Calculated properties

- fluorine substituting for oxygen in amorphous InGaZnO4 with a low density of 5.53 g/cm³, fourfold O site in the pristine host, with Ga at 1.87 Å and In at 2.11, 2.24 and 2.42 Å: DFT (r2SCAN) (remark: a learned potential made the glass; not checked against measurements; one site in one model; includes a lasting rearrangement of the glass) incorporation energy of ½F2 into the O vacancy (initial charge 0, final charge +1, Fermi energy at the CBM, negative if exothermic) -4.76 eV, incorporation energy of ½F2 into the O vacancy (initial charge +2, final charge +1, Fermi energy at the CBM, negative if exothermic) -4.36 eV